{"compound": "monoclinic ordered Sb2Se0.5Te2.5", "space_group": "P2/m", "system": "sheet, 1L", "method": "rev-vdW-DF2", "ionisation energy [eV]": 5.13}
{"compound": "Ca2PdAu", "system": "(110) film, about 10 Å thick, with Sc for the outermost Ca", "method": "MS-B86bl", "work function φ [eV]": 3.32}